[DFT-HSE06] wurtzite ZnO, silver–sodium complex (Ag_{Zn}–Na_{Zn}), charge -1, spin 1/2, about Cs symmetry, nucleus: Zn with 4 O at 1.92 to 1.98 Å, 3.11 Å from the atom with the most spin, mean of 2 alike (remark: sensitive to the k-mesh; the isotropic part lacks core polarization): principal ⁶⁷Zn hyperfine value (smallest in size) = -1.78 MHz, principal ⁶⁷Zn hyperfine value (middle in size) = -2.00 MHz, principal ⁶⁷Zn hyperfine value (largest in size) = -3.24 MHz